First-principles data

formula	space group	functional	result
RhCo₂Ir₂Al₅	No. 123	r2SCAN	calculated density 9.769 g/cm^3; average nearest-neighbour interatomic distance 2.517 Å; cell length a 2.940 Å; cell parameter along the c axis 14.55 Å; average Ir-site bond length (8 nearest neighbors) 2.581 Å
Pt₂TeSe₆	No. 162	PBEsol	calculated density 8.556 g/cm^3; average nearest-neighbour interatomic distance 2.574 Å; cell length a 6.652 Å; cell parameter along the c axis 5.022 Å; average Pt-site bond length (6 nearest neighbors) 2.549 Å